Calculated properties

According to PBEsol on rescaled r²SCAN geometries, a freestanding 0.62-nm-diameter nanowire oriented along the [10-10] direction of Ta2N in P-3m1 (12 atoms per unit cell, composition Ta8N4, competing magnetic state with local moments up to 0.12 μ_B summing to 0.84 μ_B) (remark: not checked against measurements; another spin state competes) has a ballistic conductance per cross-sectional area (300 K, current along the wire) of 0.651 ×10¹⁵ S/m².
At the LAK on r²SCAN geometries level, an O atom (bonded to 2 In and 2 Zn; 2.49 Å from the defect) at an O vacancy holding one H (charge -1; as H on metal; the missing O was bonded to 1 In and 2 Ga; nearest metals Ga at 1.7 Å, Ga at 1.8 Å, In at 2.4 Å, Zn at 2.8 Å and Zn at 3.2 Å) in amorphous InGaZnO4 (remark: such values missed their lab check; a learned potential made the glass; metals trap two of the electrons, and in HSE06 such forms are almost never as stable as charge +1) shows a quadrupole coupling C_Q of ¹⁷O of 1.72 MHz.
At the RPBE//rev-vdW-DF2 level, the reaction Ir(EtCp)(chd)* → Ir(cyclo[C(CHCH3)CHCHCHCH])(chd)* + H* on Ir(211) precovered with 1.6 (EtCp) per nm² (1.82 nm² cell, chd: 1,3-cyclohexadiene) (remark: it binds differently on the clean surface; the clean surface's value is doubtful) shows an energy of the transition state less that on the clean surface, both relative to the gas of 4.02 eV.
According to HSE06-D3(BJ)//r²SCAN+rVV10, the reaction Zr* + DME(g) → Zr(DME)* (DME = 1,2-dimethoxyethane) at the added Zr atom (originally bonded to 6 F) on β-ZrF4(100) plus one ZrF4 formula unit (1.54 nm² surface cell) (remark: not checked against measurements) has a reaction energy of the ligand's uptake of -2.12 eV.
According to rev-vdW-DF2, an ordered monolayer of the carboxylic acid C13H23F3O2 (R-COOH → RCOO* + H*, R = 12,12,12-trifluorododecyl, H* on a surface anion) on bare GaN(10-10) (remark: not checked against measurements; a small difference, which magnifies errors) has a reaction energy per added molecule (on going from 2.43 to 3.04 per nm², negative if favourable) of -4.6 eV and a reaction energy per added molecule (on going from 3.04 to 4.06 per nm², negative if favourable) of -3.0 eV.
At the r²SCAN on r²SCAN+rVV10 geometries level, a C atom (in CH2AlCl; bonded to 2 H and Al, and to C of the surface) of reacted AlMe2Cl (split into CH2AlCl (on C), CH3 (on C) and H (on C)) on clean diamond(100)-(2×1) surface with symmetric dimers (coverage = 0.99/nm2) (remark: other products may be lower) shows a Bader charge of C (ground state) of -0.66 e, a Bader charge of C (with the core hole, counting its charge) of -1.35 e and an adsorbate's gain of Bader electrons with the core hole (which overstates the charge transfer) of 0.64.
At the r2SCAN level, O_i at the C core of the vacancy-type Frank partial in SiC in P6_3mc (4H polytype, b = 1/4[0001], line direction ⟨11-20⟩, fault plane (0001), lowest-energy core found, one defect every 12.3 Å along the line) shows a distance from O to its nearest atom (in the bulk, charge 0) of 1.41 Å, a Löwdin charge of O (in the bulk, charge 0) of -0.57 e and a relaxation volume (in the bulk, charge 0) of 10.0 Å³.
According to rev-vdW-DF2, NH2 on Br-precovered Mo(321) (6.3 Br/nm²) (surface cell area 1.11 nm²) has a net Bader charge on the adsorbate of -0.43 e, a work function change on adsorption of -0.22 eV and a highest harmonic wavenumber of the adsorbate of 3409 cm-1.
At the r²SCAN+rVV10 level, an O vacancy with added 2 H near the interface of amorphous Al2O3 on SnO(001) (1.1 Å into the a-Al2O3 from interface 1) (remark: one site in one model; this method missed its lab check) shows a Al-H bond length (charge state 0) of 1.602 Å, a harmonic Al-H stretch wavenumber (charge state 0) of 1821 cm-1, an anharmonic Al-H stretch wavenumber (charge state 0) of 1762 cm-1, a harmonic Al-D stretch wavenumber (charge state 0) of 1311 cm-1 and an anharmonic Al-D stretch wavenumber (charge state 0) of 1280 cm-1.
According to HSE06, S on Si's site next to interstitial H in diamond cubic Si in Fd-3m (charge 0, spin 1/2, about C3v symmetry, nucleus: H with 1 Si at 1.52 Å, part of the defect, 5.9 Å from the atom with the most spin) (remark: the cell is far too small for this state) has an isotropic ¹H hyperfine coupling a of 6.54 MHz, an axial ¹H hyperfine coupling b (A∥ = a + 2b) of 0.10 MHz, a net spin on the atom (in its Voronoi cell) of 0.003 electrons and a net s spin on the atom (in its PAW sphere) of 0.002 electrons.
At the rev-vdW-DF2 level, WOCl4 adsorbed on Si-terminated tetragonal WSi2(112) precovered with 14.5 Si per nm² (1.24 nm² cell) (remark: the surface itself rearranges; the layer rearranges into a lower form than its reference; the search may have missed a lower arrangement of the layer) shows a shortest bond from adsorbate W to surface Si of 2.56 Å, a shortest bond from adsorbate Cl to surface Si of 2.23 Å, a shortest bond from adsorbate O to surface Si of 1.66 Å, a longest W-Cl bond length within the adsorbate of 2.64 Å and a W-O bond length within the adsorbate of 1.97 Å.
According to LAK on r²SCAN geometries, heavily Tl-doped 4H-SiC (P6_3mc) with 2.78% substitution on the C sublattice (1.3×10²¹ cm⁻³) (neutral dopants periodically arranged on hexagonal sites (4 Si neighbors, symmetry 3m), undoped lattice constants from r2SCAN, SOC omitted) (remark: not checked against measurements; another form is close in energy, and other methods may prefer it) has a magnetic moment per dopant of 0.94 μB, a magnetic moment on Tl of 0.21 μB and a magnetic moment on Tl's neighbors of 0.17 μB.
According to rev-vdW-DF2, SiN(C(CH3)(NCH3))(CH3)* + Cl* formation from SiClN(C(CH3)(NCH3))(CH3)* on (110)-oriented, Co/Si-terminated CoSi2 (remark: not checked against measurements) has a reaction energy (each species adsorbed separately) of -0.29 eV.
According to BEEF-vdW on rev-vdW-DF2 geometries, an ordered monolayer of the carboxylic acid C7H5F9O2 (R-COOH → RCOO* + ½ H2, R = 1H,1H,2H,2H-perfluorohexyl) on bare W(110) surface (Γ = 2.36 molecules nm⁻², 1/cell) (remark: not checked against measurements; a carboxylate has bent over, and binds through its carbon too) has a reaction energy per molecule (from the uncoated surface and the gas, negative if favourable) of -2.25 eV.
At the r2SCAN level, interfacial Co at coincident Ir(111)/Ti(0001) (substitution at the Ir site under greatest compression, one solute per 1.02 nm², 16:13 surface-cell ratio, relative rotation 13.9°, Ti under 2.7% and 2.7% strain) (remark: not checked against measurements; an idealized interface, with no sites tried inside the Ti; the interface's composition is only metastable; a lower structure may exist) shows a segregation energy from a substitutional site in bulk Ir (negative if bound) of -0.13 eV.
According to rev-vdW-DF2, the dissociation of adsorbed PH into adsorbed H and P on Si-terminated Mo5Si3(110) (remark: the barrier may be too low, as DFT didn't follow the whole path) has a P-H distance in the transition state (breaking bond) of 1.96 Å, a magnitude of the transition state's imaginary frequency (rigid slab) of 363 cm-1, a net Bader charge on the adsorbate in the transition state of -0.89 e and a zero-point correction to the forward barrier of -0.08 eV.
According to PBEsol, H diffusion along the Σ5 (210)[001] symmetric tilt grain boundary in fcc Au (remark: the same calculation in r2SCAN missed its lab check) has a migration barrier of the interstitial H (along [001]) of 0.15 eV and a migration barrier of the interstitial H (along [1-20]) of 0.18 eV.
At the harmonic transition-state theory on RPBE//rev-vdW-DF2 level, the reaction Ru(chd)(CO)2* → Ru(CO)2* + chd* on Al/Ru-terminated RuAl(110) (chd: 1,3-cyclohexadiene) (remark: DFT didn't follow the whole path) shows a log10 of the forward rate constant in s⁻¹ (200 °C) of 1.1, a log10 of the forward rate constant in s⁻¹ (300 °C) of 3.3, a log10 of the forward rate constant in s⁻¹ (400 °C) of 4.8 and a log10 of the backward rate constant in s⁻¹ (300 °C, per site at unit coverages) of 6.4.
According to HSE06 ΔSCF on r²SCAN+rVV10 geometries, a Ti atom (bonded to 4 Cl, and to 2 O of the surface) of intact adsorbed TiCl4 on bare anatase TiO2(101) (coverage 0.86 per nm²) (remark: its lab check passed, but had no case like this; its calibration, in a metal, may not carry over; less sure for a transition metal in a compound) has a core-level Ti 2p3/2 binding energy (from the vacuum level of the adsorbate-free surface, calibrated to one measured line) of 463.54 eV.
According to HSE06 on r²SCAN geometries, an O atom (bonded to 3 In and 1 Zn at 1.96 to 2.24 Å) in amorphous In-Ga-Zn oxide (In:Ga:Zn = 3:2:1) (defect-free, quenched sample 6) (remark: such values missed their lab check; a learned potential made the glass) has a quadrupole coupling C_Q of ¹⁷O of -2.20 MHz.
At the CCSD(T)//ωB97X-D3(BJ) level, the gas-phase dissociative electron attachment e⁻ + FeCp(OH) → Fe(OH) + Cp⁻ (remark: not checked against measurements; a ground state's spin is unsure) shows a thermochemical threshold energy at 0 K of 2.01 eV.
At the r²SCAN on HSE06 geometries level, the calcium-silicon pair (Ca(Al)–Si(Al)) in corundum (Al2O3) (charge -1, spin 1/2, about C1 symmetry, nucleus: O with 3 Al at 1.79 to 1.91 Å, 2.3 Å from the atom with the most spin) (remark: this charge is never the stable one) shows a quadrupole coupling eQVzz/h of ¹⁷O of 2.12 MHz and a net spin on the atom (in its Voronoi cell) of 0.076 electrons.
At the r²SCAN on r²SCAN+rVV10 geometries level, a surface O atom (bonded to 3 La, and to C of the adsorbate; 0.3 Å below the adsorbate-free surface's top heavy atom) beside intact adsorbed acetylacetone (enol) on hydroxylated hexagonal La2O3(0001), with 10.0 OH per nm² (coverage 0.83 per nm²) (remark: one of several forms of this termination; the surface is metastable, as it has a lower form; at best metastable, as a reacted form is lower; a bond of the surface opens) shows a Bader charge of O (ground state) of -1.29 e.
According to r²SCAN on HSE06 geometries, F on O's site next to Y on Zr's site in monoclinic ZrO2 in P21/c (charge +1, spin 1/2, on the O site with 3 Zr at a mean 2.09 Å, about C1 symmetry) has a net spin on all the F atoms of 0.00 electrons, a net spin on all the O atoms of 1.05 electrons, a net spin on all the Y atoms of 0.00 electrons and a net spin on all the Zr atoms of -0.05 electrons.